Simulation summary

formula & space group & case & functional & remark & result \\
\hline
Lu2TiNbO7 & Cmcm & - & EV93 & - & largest spin moment on one atom 0.937 μB \\
TiNiGe & P4/nmm & - & DFT (PBEsol) & - & energy of formation -0.7 eV per atom \\
TiPdGe & P-6m2 & - & DFT (PBEsol) & doubtful & mean Fermi velocity 2.966 10⁵ m/s \\
MnCoNi6 & Pmm2 & - & DFT (PBEsol) & - & net moment 1.0 μB per atom \\
RbSiTe2 & I4/mcm & - & DFT (r2SCAN) & - & volume 34 Å³ per atom \\
Zr4NiGa & P4/mcc & at 9 GPa & WC & - & density of states within about 0.4 eV of the Fermi level 1.169 states/eV per atom \\
Au2Bi2ZrO4Se2 & I4/mmm & - & r²SCAN+D3(BJ) & - & hole mass (harmonic mean over directions) 0.507 m_e \\
Zn2PtO4 & Cmmm & - & MACE-MPA-0 (machine-learned potential) & - & shear modulus (Hill average) 36.07 GPa; Young's modulus (Hill average) 97.89 GPa; Poisson's ratio (Hill average) 0.357; longitudinal speed of sound in a polycrystal 4.574 km/s; transverse speed of sound in a polycrystal 2.157 km/s; elastic Debye temperature 316.3 K \\